Calculated properties

the reaction HfCpCl* → Hf(Cp)* + Cl* on Si-terminated HfSi(210) (axes b < c < a) by harmonic transition-state theory on RPBE//rev-vdW-DF2 (remark: a lower minimum than the products' lies just after the saddle) → lg(k_rev/s⁻¹) at 300 °C, site-normalised, unit coverages 9.9
reaction Ti(N(CH3)2)2Cl* → Ti(N(CH3)2)2* + Cl* on Si/Ti-terminated C54-TiSi2(131) (axes a < b < c) by harmonic transition-state theory on RPBE//rev-vdW-DF2 (remark: the barrier may be too low, as DFT didn't follow the whole path) → log10 of the forward rate constant in s⁻¹ at 200 °C 6.0, log10 of the forward rate constant in s⁻¹ at 300 °C 7.4, log10 of the forward rate constant in s⁻¹ at 400 °C 8.3, lg(k_rev/s⁻¹) at 300 °C, site-normalised, unit coverages 6.0
layered hexagonal (held flat) GaN with In on 16.7% of the cation sites, clamped to the wurtzite phase's (0001) plane at +3% biaxial strain, one quasi-random Ga40In8N48 cell by DFT-r2SCAN (remark: not checked against measurements) → energy difference from the wurtzite film, E − E_film(wurtzite) 414.6 meV per formula unit
an O vacancy near the interface of monoclinic ZrO2(001) on amorphous SiO2, 1.8 Å into the monoclinic ZrO2 from interface 2, at a site bonded to 3 Zr by DFT-r2SCAN (remark: one site in one model; not converged with the cell's size; the same calculation in HSE06 missed its lab check) → defect level (+2/+1) measured from the valence band edge of monoclinic ZrO2 3.45 eV
protonolysis reaction SiH2Cl2(g) + PH3(g) → PH2SiH2Cl(g) + HCl(g) by transition-state theory with Eckart tunneling on ωB97M-V//ωB97X-D3(BJ) (remark: this method missed its lab check on rates) → log₁₀ of the rate coefficient in cm³ molecule⁻¹ s⁻¹ at 100 °C in the high-pressure limit -35.1, log₁₀ of the rate coefficient in cm³ molecule⁻¹ s⁻¹ at 200 °C in the high-pressure limit -30.4, log₁₀ of the rate coefficient in cm³ molecule⁻¹ s⁻¹ at 300 °C in the high-pressure limit -27.3, log₁₀ of the rate coefficient in cm³ molecule⁻¹ s⁻¹ at 400 °C in the high-pressure limit -25.1
baddeleyite-type hafnium oxide, nearest-neighbor Si_{Hf}–V_{O} pair, O site with 3 Hf ligands, mean bond length 2.08 Å, net spin moment 1 μB when the charge is +1 and 0 μB when it is 0, metastable geometry at charge 0 by DFT-r2SCAN (remark: one charge is never the lowest (negative U); the host also self-traps holes; such energies were too low in their lab check) → vertical transition energy for radiative hole capture, initial charge state 0 2.04 eV
O vacancy with added NH near the interface of Al2O3 on GaN(0001), interface 1 between GaN (Ga face, (0001)) and amorphous Al2O3, 0.8 Å into the Al2O3 by DFT-r2SCAN (remark: one site in one model; a lower structure may be missing; not checked against measurements) → energy of the passivation reaction with N2 and H2 molecules as atom reservoirs, Fermi level at the mid-gap of GaN, exothermic < 0 -2.25 eV, passivation reaction energy (negative if exothermic) from NH3, releasing H2 (Fermi level at mid-gap of GaN) -1.26 eV
reaction TaCp(NH)* + H* → Ta(NH)* + CpH* on N-terminated ε-TaN(10-11) by harmonic transition-state theory on rev-vdW-DF2 (remark: this method missed its lab check on barriers; the saddle has no imaginary mode on a rigid slab; the surface itself rearranges; the saddle is only one stage's, and another may be higher; DFT didn't follow the whole path; the saddle is mainly another motion than the bond's breaking) → log10 of the forward reaction rate per site in s⁻¹ at unit coverages and 200 °C -28.3, log10 of the forward reaction rate per site in s⁻¹ at unit coverages and 300 °C -21.1, log10 of the forward reaction rate per site in s⁻¹ at unit coverages and 400 °C -16.1, lg(k_rev/s⁻¹) at 300 °C, site-normalised, unit coverages -6.9
Al(N(CH3)2)2 adsorbed on Al/Cu-terminated θ-CuAl2(101) by rev-vdW-DF2 → q_Bader(ads) -0.30 e, ΔΦ upon adsorption (1 adsorbate per 1.41 nm²) -1.02 eV, highest-frequency harmonic mode of the adsorbate 2996 cm⁻¹
3C-silicon carbide (space group F-43m), Cd_{Si} center, q = +1, 3 unpaired spins by HSE06 (partly with r2SCAN force constants) + T-matrix (remark: not checked against measurements; the defect's scattering is probably a little low; a charged defect's resonance can depend on the cell's size; leaves out scattering by the defect's spin or reorientation; from a small supercell, whose images affect the defect strongly) → first (lowest) phonon-scattering resonance frequency, from phase shifts, whether sharp or broad 3.8 THz
SiH3SiH2 adsorbed on Ru/Si-terminated CsCl-type RuSi(110) precovered with 16.5 Ru per nm², 0.97 nm² of surface per periodic cell by RPBE//rev-vdW-DF2 (remark: the same calculation in rev-vdW-DF2 missed its lab check on clean surfaces; the program warned about an electronic state; an adsorbed state may be short-lived) → E_form using SiH4 gas and H2 gas as references -1.55 eV
a-GaZnO (Ga:Zn = 2:1), O atom (of a hydroxyl; neighbours Ga at 1.85 Å (which has 4 O), Ga at 2.09 Å (5 O); H at 0.987 Å; 0.99 Å from the defect) at interstitial H (charge +1; as a hydroxyl; nearest metals Ga at 2.3 Å, Ga at 2.4 Å, Ga at 2.6 Å, Zn at 2.6 Å and Zn at 3.0 Å) by DFT-r2SCAN (remark: not checked against measurements; a learned potential made the glass; without the cell's charged background, about 0.2 eV higher per unit of positive charge; with the core hole its sign may differ) → initial-state O 1s core-level binding energy shift relative to the O average in the defect-free film 0.40 eV, initial-state oxygen 1s core-electron binding energy minus that of the same atom without the defect 0.62 eV
disilicon dinitride oxide, struck N lattice atom, sinoite, lattice axes ordered c < b < a, site with 3 bonds to Si, 200-atom cell, 0 K, primary knock-on directed roughly 3° off [010], 26° from the nearest bond direction, line passing 0.6 Å from the N atom 2.8 Å ahead by r2SCAN molecular dynamics (remark: this method missed its lab check in oxides) → Ed (any lasting lattice damage) 26.0 eV
adsorbate-free Ta(110) surface, ordered monolayer of the phosphonic acid C8H19O3P (R-PO(OH)2 → RPO3* + H2, R = octyl), Γ = 3.72 molecules nm⁻², 2/cell by BEEF-vdW on rev-vdW-DF2 geometries (remark: not checked against measurements) → reaction energy per molecule relative to the uncoated surface and gas-phase molecules (negative = favorable) -4.14 eV, WF of the uncoated surface 5.01 eV
Au_5 cluster on the clean RuAl(110) surface, lowest-energy 2D structure, lying flat by DFT-PBEsol → min. d(Au–Au), intracluster 2.77 angstrom, closest contact with a surface Al atom 2.53 angstrom, net Bader charge of the cluster -2.30 e, net spin magnetization of the cluster by Hirshfeld partitioning 0.0 μB, cluster–substrate binding energy excluding the relaxation of the detached cluster (positive = bound) 10.85 eV
SrTiO3–SrZrO3 perovskite superlattice with (110) orientation, stacking 2/2, all stresses relaxed, Pc structure, pc axes a ≤ b, single-domain state at 0 K, cell shape and size fixed by DFT (LDA) (remark: the same calculation in r2SCAN+rVV10 missed its lab check; the cell is polar, so this may be a frozen ferroelectric's response; omits the quantum motion that keeps real SrTiO3 non-polar) → minimum principal static relative permittivity 32.4, intermediate principal component of the diagonalized static dielectric tensor 57.8, ε_static (largest eigenvalue) 72.5
wurtzite aluminum nitride, nearest-neighbor Zn_{Al}–V_{Al} pair, spin magnetic moments of 2 and 3 μB in charge states 0 and -1, respectively by DFT-HSE06 (remark: the spin is unsure; may be a broken-symmetry spin state; such energies were too low in their lab check) → vertical emission energy for radiative capture of an electron by the defect in charge state 0 3.58 eV, vertical photoionisation energy for electron release from charge state -1 4.60 eV, vertical transition energy for radiative hole capture, initial charge state -1 0.99 eV, vertical absorption energy for exciting a valence band electron to the defect at charge 0 2.01 eV
Si(110):H, one H on each top Si atom, after substituting I for 4.8 H per nm², removal of one surface atom as SiI(g), simulation cell with a 1.25 nm² cross-section parallel to the surface by HSE06//r2SCAN+rVV10 (remark: not checked against measurements; an upper bound) → minimum removal energy over the sites sampled, any ligands coming from the surface 4.84 eV
barium titanate (space group P4mm), tetragonal perovskite structure, tensile loading in the [101] direction, all other stress components relaxed by DFT-PBEsol (remark: the same calculation in r2SCAN missed its lab check; in r2SCAN the structure is unstable, or nearly so, even before it's strained; the functionals may not fail in the same way; earlier instabilities weren't tested; the crystal gives way abruptly) → theoretical tensile strength, taken at the first true-stress peak 9.51 GPa
zinc-blende GaP (space group F-43m), interstitial P, net spin 0 μB at charge +1 and 1 μB at charge 0, in a metastable form at charge 0 by HISS (remark: such values missed their lab check) → Franck–Condon energy EFC in final charge state +1, from the ground-state geometry of initial charge state 0 0.60 eV, SHR in charge state +1, from the geometry of charge state 0 39, effective phonon frequency ħΩ for charge state +1 in the +1/0 configuration coordinate diagram 15 meV, Franck–Condon energy EFC in final charge state 0, from the ground-state geometry of initial charge state +1 0.31 eV, SHR in charge state 0, from the geometry of charge state +1 20, effective phonon frequency ħΩ for charge state 0 in the +1/0 configuration coordinate diagram 15 meV
reaction Al(C2H5)3Cl* + ZrCl3* → Al(C2H5)2Cl* + Zr(C2H5)Cl3* on D0₂₃-structured ZrAl3(110) with Al termination by rev-vdW-DF2 (remark: this method puts whole depositions too far uphill) → reaction energy relative to isolated adsorbed species, without coadsorbate interactions -1.08 eV
hydroxylated α-Al2O3(0001), with 15.3 bridging OH per nm², one impact of a neutral 25 eV Ar atom, incident along the normal, on a line that passes 1.44 Å from H 0.8 Å above the top and 0.95 Å from O at the top, slab at 0 K, depths below the host's highest atom, negative above it by r2SCAN molecular dynamics (remark: the total energy wasn't well conserved; one trajectory, not a mean) → ΔE_pot(t = 265.1 fs) 6.83 eV
hafnium carbide (space group Fm-3m), vacancy-mediated migration of indium, on the Hf sublattice, in a pair with one Hf vacancy by RPBE on r2SCAN geometries (remark: not checked against measurements; a lower resting form isn't counted; a lower path may be missing; activation energies built on it missed their lab check) → migration energy for three-dimensional diffusion 4.93 eV, highest transition-state energy among the impurity hops, referenced to the ground-state impurity–vacancy complex 2.91 eV
protonolysis reaction W(CH3)4(OH)2(g) + H2O(g) → W(CH3)3(OH)3(g) + CH4(g) by CCSD(T)//ωB97X-D3(BJ) (remark: the same calculation in ωB97M-V missed its lab check on transition metals' reaction enthalpies) → molar reaction enthalpy ΔrH at T = 298 K -117.1 kJ mol⁻¹
amorphous sp²-bonded BN, reaction B-N + HCl → B-Cl + H-N of one molecule with one B-N bond, at one 1.44 Å bond picked as typical, with the attacked B bonded to 3 N, and the leaving N to 3 B at angles of 110° and 119° to the bond, with the molecule beside it, before it reacts by r2SCAN+rVV10 (remark: the glass is a bond-switching model) → Bader charge on B at the site of attack 2.25 e, net Bader charge on the departing N -2.26 e, Bader charge of the chlorine from the molecule -0.34 e, Bader charge of the transferred hydrogen 0.31 e
reaction Ru(CH2CHCH2)2(cod)* + H* → Ru(CH2CHCH2)(cod)* + CH3CHCH2* on Ru(0001) precovered with 10.1 H per nm², 1.59 nm² cell, cod: 1,5-cyclooctadiene by RPBE//rev-vdW-DF2 (remark: the search may have missed a lower arrangement of the layer; only an estimate, as no saddle converged) → activation barrier with respect to the separately adsorbed reactants 1.26 eV
monoclinic zirconia (space group P2_1/c), nearest-neighbor Nb_{Zr}–Si_{Zr} pair, charge +1, C1 symmetry, local vibrational mode: the 2nd highest of 2, mainly a stretch of O-Si by RPBE at r2SCAN's lattice (remark: its lab check passed, but had no case like this) → harm. freq. 844 cm⁻¹
hexagonal lanthanum oxide, nearest-neighbor Hf_{La}–V_{La} pair, lowest-energy configuration for each charge state by DD-r2SCAN (remark: the supercell may bias an open shell's anisotropy; not checked against measurements) → rate of change of the formation energy with equibiaxial tensile strain in (001), charge -3, Fermi level at the top of the valence band -139 meV/%, strain sensitivity of the defect formation energy under [100] uniaxial tensile stress, signed minimum over orientations (q = -3, Fermi level at VBM) -49 meV/%, formation energy change per unit tensile strain under [100] uniaxial stress, highest value over orientations, q = -3, EF at the valence band maximum -10 meV/%
amorphous In-Ga-Zn oxide (In:Ga:Zn = 10:1:1), O atom (bonded to 2 In and 1 Ga; 3.86 Å from the defect) at an O vacancy holding one H (charge -1; as H on metal; the missing O was bonded to 4 In; nearest metals In at 1.7 Å, In at 1.9 Å, In at 2.6 Å, In at 2.6 Å and In at 4.0 Å) by LAK on r2SCAN geometries (remark: such values missed their lab check; a learned potential made the glass; it may ionize in a larger cell; metals trap two of the electrons, and in HSE06 such forms are almost never as stable as charge +1) → NQCC C_Q for ¹⁷O 4.75 MHz
H2O2/NH3-mediated oxidation of the Ge-Ge bond of GeH(GeH3)2-GeH3 (cluster model for Ge) in water, microsolvated by 3 additional waters, 1 M etchant with its components preassociated, oxidation in a single step by ωB97M-V/SMD//B3LYP-D4 (remark: this method missed its lab check; ωB97M-V's barriers for Ge and SiGe are far above those from measured etch rates) → ΔG‡(25 °C, largest rise from reactants or any earlier minimum) 145.4 kJ mol⁻¹, log10 of the Eyring rate constant per bond (s⁻¹) at 25 °C and 1 M preassociated etchant -12.7
amorphous SiO2 with 4.1 F atoms/nm², F atom (bonded to Hf; one of 4 alike) of intact adsorbed HfF4, 0.69 nm⁻² coverage by r2SCAN on r2SCAN+rVV10 geometries (remark: one small patch, and a learned potential made the glass; the surface is metastable, as it has a lower form) → Bader charge on F in the ground state -0.72 e, QTAIM charge of F in the presence of the core hole, including the hole's charge 0.02 e, adsorbate Bader electron gain in the core-hole state (overstates charge transfer) 0.10, max–min spread in initial-state F 1s chemical shifts among like atoms 0.08 eV
single silver atom on the (211) face of molybdenum by transition-state theory on RPBE with r2SCAN+rVV10's prefactor (remark: the same calculation in r2SCAN+rVV10 missed its lab check on barriers) → site-to-site jump frequency per path along the easiest direction at 25 °C 1.6e+09 s⁻¹, site-to-site jump frequency per path along the easiest direction at 100 °C 5.9e+09 s⁻¹, site-to-site jump frequency per path along the easiest direction at 250 °C 2.7e+10 s⁻¹